DFT results

| Formula | Space group | System | Method | Result |
|---|---|---|---|---|
| orthorhombic CoFeMn2 | Amm2 | biaxially strained by +1% in the (001) plane | DFT (PBEsol) | density of states within about 0.2 eV of the Fermi level 1.324 states/eV per atom; energy relative to the unstrained cell 3.602 meV/atom; mean in-plane stress, positive in tension 5.664 GPa |
| Li2PbSnS2Se2 | P-421m | - | DFT (r2SCAN) | hole mass (harmonic mean over directions) 0.656 m_e; energy relative to the C2 order -5.918 meV/atom |
| Zn4S2SeTe | Pm | -0.8% biaxial strain in the (001) plane | HISS | theoretical band gap 2.0 eV |
| Co5Ti6 | Immm | on the lattice of Co5Al6 | DFT (PBEsol) | elastic Debye temperature 387.6 K |
| MgHgZn2Te4 | R3m | - | DFT (r2SCAN) | formation energy -0.6 eV/atom |
| rhombohedral NiVY2O6 | R-3 | - | hybrid DFT (HSE06) | magnetic moment 0.3 μB/atom |
| triclinic C10H12N2O8S2 | P-1 | at 1 GPa | MGGAC | theoretical smallest direct gap 4.318 eV |
| tetragonal SnMgNa2S4 | I-42m | - | DFT (LDA) | formation energy -1.1 eV/atom |